DFT results

crystal; case; method; remark; ε(0/-1) − E_VBM, a-In2O3 [eV]
interstitial O near the interface of amorphous HfO2 on amorphous In2O3; 3.1 Å into the amorphous HfO2 from interface 1, bonded to 3 Hf at charge 0, bonded to 3 Hf at charge -2; r2SCAN meta-GGA; "one site in one model; one charge is only metastable; includes a wider rearrangement of the stack; the defect moves or rebonds away from this site; not converged with the cell's size; its depth differs with its charge; the same calculation in HSE06 missed its lab check"; 1.31